r²SCAN+rVV10 predicts that SrCuBi [P6₃/mmc] has an rms atomic displacement of strontium per Cartesian direction at 0 K of 0.045 Å, an rms atomic displacement of copper per Cartesian direction at 0 K of 0.052 Å and an rms atomic displacement of bismuth per Cartesian direction at 0 K of 0.035 Å.